Simulation summary

Calculations on the reaction PCl3(g) → PCl2* + Cl* (dissociative adsorption) at two bonded surface atoms (bare Si and bare Si) on otherwise H-saturated Si(110) (1.25 nm² cell) with r²SCAN+rVV10 (remark: this method missed its lab check on barriers; no saddle was found; the barrier from the intact adsorbed state is unknown) yield an activation energy from the start of the reaction path of 0.00 eV. Calculations on an In atom (bonded to 4 O; to 5 O without the defect; 3.01 Å from the defect) at an O vacancy holding one H (charge -1; as H on metal; the missing O was bonded to 2 Ga and 1 Zn; nearest metals Ga at 1.6 Å, Zn at 2.0 Å, In at 3.0 Å, Zn at 3.2 Å and Zn at 3.4 Å) in amorphous In-Ga-Zn oxide (In:Ga:Zn = 1:1:2) with r2SCAN meta-GGA (remark: such values missed their lab check, which had only other elements; a learned potential made the glass; it may ionize in a larger cell; metals trap two of the electrons, and in HSE06 such forms are almost never as stable as charge +1; includes a lasting rearrangement of the glass) yield a C_Q(¹¹⁵In) of -268 MHz and an electric field gradient asymmetry parameter of 0.66.